Al7Sb2Te8 (No. 5); r²SCAN+rVV10; magnetic moment 0.0 μB/atom
SnNi4Y (No. 65); r²SCAN; magnetic moment 0.0 μB/atom
Y4Ca3F18 (No. 217); r²SCAN; magnetic moment 0.0 μB/atom
BiGdO3 (No. 11); r²SCAN; magnetic moment 0.0 μB/atom
ordered BaGe2.5Si1.5O9 (No. 174); r²SCAN; magnetic moment 0.0 μB/atom
SnTi3Mn2O12 (No. 113); r²SCAN; magnetic moment 0.0 μB/atom
W8Sb3As3Se16 (P3); r²SCAN+D4; magnetic moment 0.0 μB/atom
LiMnTe2 (I-42d); r²SCAN; magnetic moment 1.0 μB/atom
Mo12ScKS26 (No. 174); r²SCAN; magnetic moment 0.0 μB/atom
SrGeB2O6 (No. 148); r²SCAN+rVV10; magnetic moment 0.0 μB/atom
Ti4Sb2O (No. 139); r²SCAN; magnetic moment 0.0 μB/atom
LaZn3N3 (P63/mmc); HSE06; magnetic moment 0.0 μB/atom